Simulation summary

C₈H₂₆Al₂N₄ (P-1), (001) in-plane biaxial strain of -1%
functional: rVV10
electron band mass: 1.12 m_0

Hf₃RhNi₂Al₃ (P-62m)
functional: MACE-MPA-0 (machine-learned potential)
volume per atom: 16.2 Å^3/atom

TiVNbN₃ (P3m1), at the lattice parameters of TiVCrN₃
functional: DFT (LDA)
density of states within about 0.2 eV of the Fermi energy: 0.505 states/eV per atom

C₁₄H₄S₁₂ (P-1), +3% axial strain along [010] at fixed cross-section
functional: DFT (LDA)
remark: doubtful: the cells may differ in a second way, such as a distortion that only some of them made, so their differences needn't come from the stated change
theoretical VBM–CBM gap: 1.00 eV

ZrTiN₂ (C2), (010) in-plane biaxial strain of -1.5%
functional: DFT-PBEsol
volume per atom: 10.4 Å^3/atom

Au₄MnSe₄ (I-42m)
functional: DFT-PBEsol
theoretical VBM–CBM gap: 0.00 eV

wolframite-type NiMoO4 (P2/c)
functional: DFT (r2SCAN)
volume per atom: 10.5 Å^3/atom

Co₆BGa₂ (P-62m)
functional: DFT (r2SCAN)
total magnetic moment per atom: 0.98 μB/atom

Ca₂Sc₂O₅ (Pbam), at a pressure of 6 GPa
functional: SevenNet-0 (machine-learned potential)
volume per atom: 12.6 Å^3/atom

Rb₂SI₄ (I4/mmm)
functional: HSEsol
volume per atom: 44.6 Å^3/atom

ScCo₂Ga₄ (R-3m), at the lattice parameters of ScIr₂Ga₄
functional: DFT (r2SCAN)
bulk elastic modulus: 79 GPa

Nb₄CN₃ (Cmmm)
functional: RPA@r2SCAN
formation energy: -0.96 eV/atom

Co₆Cu₃AlIn₂ (C2/m)
functional: PET-OMat-S (machine-learned potential)
volume per atom: 12.9 Å^3/atom

Ag2Zn2AlGaSe6 (P1)
functional: DFT-PBEsol
theoretical VBM–CBM gap: 0.24 eV

Sr₂Cu₂SnGe₃ (Amm2)
functional: HISS
density of states within about 0.2 eV of the Fermi energy: 0.271 states/eV per atom

Ta₂GaSi (P6₃/mmc)
functional: vdW-DF-C09
volume per atom: 17.3 Å^3/atom

Pb₅Cd₂Se₂Te₅ (R3m)
functional: MACE-MPA-0 (machine-learned potential)
stiffness matrix element C44: 15.79 GPa
νH: 0.375
longitudinal sound velocity vl (polycrystalline): 2.732 km s⁻¹
S-wave velocity of the polycrystalline material: 1.221 km s⁻¹
Debye temperature ΘD from the average sound velocity: 129.4 K

MgIrCuZn (Pmmm)
functional: SevenNet-l3i5 (machine-learned potential)
remark: doubtful: it relaxed to a cell whose proportions differ from the given one's by over 8%
Hill-averaged shear modulus GH: 40.42 GPa
Hill-averaged Young's modulus: 110.4 GPa
νH: 0.366
longitudinal sound velocity vl (polycrystalline): 4.381 km s⁻¹
S-wave velocity of the polycrystalline material: 2.013 km s⁻¹
Debye temperature ΘD from the average sound velocity: 277.7 K

TiReSe4, sheet
functional: DFT (r2SCAN)
density of states within about 0.2 eV of the Fermi energy: 0.318 states/eV per atom

fcc Li
functional: DFT-PBEsol
density of states within about 0.2 eV of the Fermi energy: 0.498 states/eV per atom
average band velocity magnitude at EF: 7.922 10⁵ m/s
Hill-averaged shear modulus GH: 5.72 GPa
Hill-averaged Young's modulus: 15.09 GPa
energy relative to the body-centred cubic (bcc) structure: -3.49 meV atom⁻¹
νH: 0.320
experiment: Li (bcc, Im-3m): shear modulus = 4.23 GPa, Young's modulus = 11.7 GPa; Li (phase not stated): Poisson's ratio = 0.359 (83 K)

CrPTe₃ (C2/m), (001) in-plane biaxial strain of -1%
functional: rev-vdW-DF2
total magnetic moment per atom: 0.55 μB/atom

BeK2F4 (I-42m)
functional: DFT-PBEsol
remark: doubtful
direction-averaged hole mass mh (harmonic mean): 7.121 m_0

LiCuVF₆ (P312)
functional: OFR2
theoretical VBM–CBM gap: 0.00 eV

C₆H₈FNS₂ (P4₁)
functional: SevenNet-0+D3(BJ) (machine-learned potential)
volume per atom: 9.2 Å^3/atom

TeSe₃O (P1), (001) in-plane biaxial strain of +1.5%
functional: DD-r2SCANH
theoretical smallest valence-to-conduction band gap at the same k-point: 1.904 eV

KTl3I4 (Cmmm)
functional: r2SCAN-L
remark: doubtful
electron band mass: 0.36 m_0

VMnFe (P4/nmm)
functional: DFT-PBEsol
total magnetic moment per atom: 0.70 μB/atom

Cu₄Zn₃ (Immm)
functional: DFT (r2SCAN)
density of states within about 0.2 eV of the Fermi energy: 0.257 states/eV per atom

Nb₆MnMg (Pm-3)
functional: DFT (r2SCAN)
remark: doubtful
density of states within about 0.2 eV of the Fermi energy: 0.712 states/eV per atom

K₂Pd₂CoS₄ (Fmmm), non-spin-polarized
functional: DFT-PBEsol
volume per atom: 22.0 Å^3/atom

Mg₂SnO₄ (C2/m)
functional: DFT (r2SCAN)
volume per atom: 11.4 Å^3/atom

C₁₂H₈N₄O₂ (C2/m)
functional: HSE06+D3(BJ)
theoretical VBM–CBM gap: 2.15 eV